Mg3BN3 (P4/mmm) was studied in r²SCAN, where its specific heat cv at 298 K equals 0.968 J/(g K). Within r²SCAN, La2CrO6 (C2/c, no. 15) is found to have a specific heat cv at 298 K of 0.410 J/(g K). Within r2SCAN+rVV10, LaAgMgTe3 (P2_1/m, no. 11) is found to have a specific heat cv at 298 K of 0.223 J/(g K). Ba2Sn3O8 (C2/m, no. 12) was studied in r²SCAN, where its specific heat cv at 298 K equals 0.340 J/(g K).